{"compound": "BaB4Se7", "space_group": "Pmn21", "method": "r2SCAN shifted to the HSE06 gap", "index of refraction for a-polarized light (589 nm)": 2.75, "b-axis refractive index at 589 nm": 2.71, "refractive index nc at 589 nm": 2.78}
{"compound": "Cs2CeCu2Se4", "space_group": "C2/m", "method": "r2SCAN+rVV10 shifted to the HSE06 gap", "index of refraction at 589 nm for light polarized perpendicular to the ab-plane": 2.50, "b-axis refractive index at 589 nm": 2.87, "index of refraction for a-polarized light (589 nm)": 3.39}
{"compound": "HgAsO3", "space_group": "P-31m", "method": "r2SCAN shifted to the HSE06 gap", "n⊥c (λ = 589 nm)": 1.97, "refractive index nc at 589 nm": 2.32}
{"compound": "CsNaTcF6", "space_group": "P-31c", "method": "r2SCAN shifted to the HSE06 gap", "n⊥c (λ = 589 nm)": 1.46, "refractive index nc at 589 nm": 1.45}
{"compound": "Na5CaH7", "space_group": "Cmcm", "method": "r2SCAN shifted to the HSE06 gap", "index of refraction for a-polarized light (589 nm)": 1.75, "b-axis refractive index at 589 nm": 1.74, "refractive index nc at 589 nm": 1.75}
{"compound": "K4MgZnSn2", "space_group": "C2/m", "method": "r2SCAN shifted to the HSE06 gap", "b-axis refractive index at 589 nm": 3.28, "index of refraction at 589 nm for light polarized 24° from the c-axis": 3.91, "n(589 nm) at 23° from the a axis": 4.71}
{"compound": "YInSnCl6", "space_group": "P312", "method": "r2SCAN+rVV10 shifted to the HSE06 gap", "n⊥c (λ = 589 nm)": 2.04, "refractive index nc at 589 nm": 1.98}
{"compound": "ordered ZrBr0.5Cl2.5", "space_group": "Amm2", "method": "r2SCAN+rVV10 shifted to the HSE06 gap", "index of refraction for a-polarized light (589 nm)": 1.12, "b-axis refractive index at 589 nm": 1.93, "refractive index nc at 589 nm": 1.97}
{"compound": "LiAgPu2S4", "space_group": "P2/m", "method": "r2SCAN shifted to the HSE06 gap", "n(589 nm) for E ⊥ bc": 2.51, "b-axis refractive index at 589 nm": 3.06, "refractive index nc at 589 nm": 3.08}
{"compound": "Ca2ScNbO6", "space_group": "C2/m", "method": "r2SCAN shifted to the HSE06 gap", "b-axis refractive index at 589 nm": 2.10, "index of refraction at 589 nm for light polarized 22° from the c-axis": 2.11, "n(589 nm) at 58° from the a axis": 2.12}
{"compound": "RbNaAuAs", "space_group": "P21/m", "method": "r2SCAN+rVV10 shifted to the HSE06 gap", "b-axis refractive index at 589 nm": 3.33, "index of refraction at 589 nm for light polarized 36° from the c-axis": 2.73, "n(589 nm) at 52° from the a axis": 3.70}
{"compound": "RaBiO2Br", "space_group": "Cmcm", "method": "r2SCAN+rVV10 shifted to the HSE06 gap", "index of refraction for a-polarized light (589 nm)": 2.09, "b-axis refractive index at 589 nm": 2.02, "refractive index nc at 589 nm": 2.14}
{"compound": "PbCu2MnCl6", "space_group": "R-3", "method": "r2SCAN+U shifted to the HSE06 gap", "n⊥c (λ = 589 nm)": 2.04, "refractive index nc at 589 nm": 1.93}
{"compound": "NaBr7", "space_group": "P-1", "method": "r2SCAN+rVV10 shifted to the HSE06 gap", "real part of the refractive index at 589 nm with the electric field 31° off the b axis": 1.75, "n(589 nm) at 53° from the a axis": 2.55, "index of refraction at 589 nm for light polarized 11° from the c-axis": 3.25}
{"compound": "KTeS3", "space_group": "P-1", "method": "r2SCAN+rVV10 shifted to the HSE06 gap", "principal refractive index at 589 nm approximately along b*": 2.34, "n(589 nm) at 29° from the a axis": 2.83, "index of refraction at 589 nm for light polarized 47° from the c-axis": 3.24}
{"compound": "KNaHgS2", "space_group": "Cmme", "method": "r2SCAN+rVV10 shifted to the HSE06 gap", "index of refraction for a-polarized light (589 nm)": 2.07, "b-axis refractive index at 589 nm": 2.34, "refractive index nc at 589 nm": 2.21}
{"compound": "HgAsS2", "space_group": "C2", "method": "r2SCAN+rVV10 shifted to the HSE06 gap", "index of refraction at 589 nm for light polarized 58° from the c-axis": 2.86, "b-axis refractive index at 589 nm": 2.90, "n(589 nm) at 28° from the a axis": 3.33}
{"compound": "KBeVSe3", "space_group": "Cmcm", "method": "r2SCAN shifted to the HSE06 gap", "index of refraction for a-polarized light (589 nm)": 1.84, "b-axis refractive index at 589 nm": 2.45, "refractive index nc at 589 nm": 2.57}
{"compound": "LiBaPuO3", "space_group": "P21/m", "method": "r2SCAN shifted to the HSE06 gap", "index of refraction at 589 nm for light polarized 33° from the c-axis": 2.12, "n(589 nm) at 26° from the a axis": 2.20, "real part of the refractive index at 589 nm with the electric field 26° off the b axis": 2.36}
{"compound": "C13H13N5O", "space_group": "P-1", "method": "r2SCAN+rVV10 shifted to the HSE06 gap", "index of refraction at 589 nm for light polarized 50° from the c-axis": 1.71, "n(589 nm) at 40° from the a axis": 1.91, "index of refraction at 589 nm for light polarized 42° from the c-axis": 2.01}
{"compound": "C30H16N4", "space_group": "P-1", "method": "r2SCAN+rVV10 shifted to the HSE06 gap", "n(589 nm) at 48° from the a axis": 4.50, "n(589 nm) at 43° from the a axis": 2.42, "real part of the refractive index at 589 nm with the electric field 33° off the b axis": 2.15}
{"compound": "CsRhMo2O8", "space_group": "P-3m1", "method": "r2SCAN shifted to the HSE06 gap", "n⊥c (λ = 589 nm)": 2.12, "refractive index nc at 589 nm": 1.99}
{"compound": "C11H11ClO3", "space_group": "P21", "method": "r2SCAN+rVV10 shifted to the HSE06 gap", "n(589 nm) at 19° from the a axis": 1.62, "b-axis refractive index at 589 nm": 1.71, "index of refraction at 589 nm for light polarized 17° from the c-axis": 2.61}
{"compound": "SrSnTe2", "space_group": "P4/mmm", "method": "r2SCAN+rVV10 shifted to the HSE06 gap", "n⊥c (λ = 589 nm)": 4.09, "refractive index nc at 589 nm": 3.07}
{"compound": "C20H10F10", "space_group": "P-1", "method": "r2SCAN+rVV10 shifted to the HSE06 gap", "index of refraction at 589 nm for light polarized 50° from the c-axis": 1.49, "n(589 nm) at 38° from the a axis": 1.84, "real part of the refractive index at 589 nm with the electric field 32° off the b axis": 3.48}
{"compound": "Na2SrZn2O4", "space_group": "C2/m", "method": "r2SCAN shifted to the HSE06 gap", "n(589 nm) at 20° from the a axis": 1.76, "b-axis refractive index at 589 nm": 1.80, "index of refraction at 589 nm for light polarized 56° from the c-axis": 1.90}
{"compound": "β-silver vanadium trioxide", "space_group": "Cm", "method": "r2SCAN shifted to the HSE06 gap", "b-axis refractive index at 589 nm": 2.51, "index of refraction at 589 nm for light polarized 7° from the c-axis": 2.63, "principal refractive index at 589 nm (axis close to the bc-plane normal)": 2.76}
{"compound": "CsMgRuCl6", "space_group": "P312", "method": "r2SCAN+rVV10 shifted to the HSE06 gap", "n⊥c (λ = 589 nm)": 1.84, "refractive index nc at 589 nm": 1.79}
{"compound": "Ba3Sc2O5F2", "space_group": "I4/mmm", "method": "r2SCAN shifted to the HSE06 gap", "n⊥c (λ = 589 nm)": 1.91, "refractive index nc at 589 nm": 1.89}
{"compound": "BaSrH2Se", "space_group": "Cmcm", "method": "r2SCAN shifted to the HSE06 gap", "index of refraction for a-polarized light (589 nm)": 2.16, "b-axis refractive index at 589 nm": 2.10, "refractive index nc at 589 nm": 2.15}
{"compound": "RbAgCl2", "space_group": "Cmcm", "method": "r2SCAN+rVV10 shifted to the HSE06 gap", "index of refraction for a-polarized light (589 nm)": 1.78, "b-axis refractive index at 589 nm": 1.79, "refractive index nc at 589 nm": 1.74}
{"compound": "Ba4AgCuO6", "space_group": "Cmcm", "method": "r2SCAN shifted to the HSE06 gap", "index of refraction for a-polarized light (589 nm)": 2.47, "b-axis refractive index at 589 nm": 2.79, "refractive index nc at 589 nm": 2.61}